Task: estimate the PBEsol+DMFT result for Co_Al in YAP (AlYO₃) (1 in 8).
Answer: largest local d moment surviving at long times in the paramagnet 3.685 Bohr magnetons and max. d-shell μ_inst 3.722 Bohr magnetons

Q: What does revPBE0 give for MgZn4S3Se2 [I-4m2]?
A: The calculated bandgap is 3.80 eV.

Q: What does HSE give for Sc4Ir2PdZn [R-3m]?
A: The electronic density of states near the Fermi level (within about 0.4 eV) is 0.410 states/eV per atom.

Q: What does DFT-LDA give for Ag_Mn in G-phase Al₁₂Mn (1 in 4) (remark: doubtful: it includes the strain energy of another functional's geometry)?
A: The ΔE_sub is 1.95 eV.

Q: What does r²SCAN give for the (010) surface of BaHOBr [Pnma, no. 62] (8.6 Å film)?
A: The film thickness (nucleus to nucleus) is 7.935 angstrom and the smallest interatomic separation is 0.964 angstrom.

Task: estimate the HSEsol result for the (001) surface of MoGe2O6 [C2/c] (10.6 Å film) (remark: doubtful: this k-mesh is coarse for a metal).
Answer: E_vac − E_CBM 4.71 eV

Task: estimate the WC result for W substituting for Hf in HfO2 [P42/nmc] (25% W).
Answer: net spin magnetization integrated over the cell 2 Bohr magnetons and max. atomic spin moment m_s 1.417 Bohr magnetons

Task: estimate the r2SCAN+SOC result for Hf_Ti in Al₈PdTi₂ [P4/mmm, no. 123] (1 in 8).
Answer: electronic density of states near the Fermi level (within about 0.4 eV) 0.440 states/eV per atom